First-principles data

| Crystal | System | Functional | Remark | ⁶⁷Zn quadrupolar coupling constant C_Q [MHz] |
|---|---|---|---|---|
| amorphous InGaZnO4 of low density (5.24 g/cm³) | Zn atom (bonded to 5 O; to 4 O without the defect; 2.49 Å from the defect) at interstitial H (charge -1; as a hydroxyl; nearest metals Ga at 2.4 Å, Zn at 2.5 Å, Ga at 2.6 Å, Zn at 2.6 Å and Zn at 3.0 Å) | HSE06 on r2SCAN geometries | such values missed their lab check; a learned potential made the glass; metals trap two of the electrons, and in HSE06 such forms are almost never as stable as charge +1; includes a lasting rearrangement of the glass | 23.2 |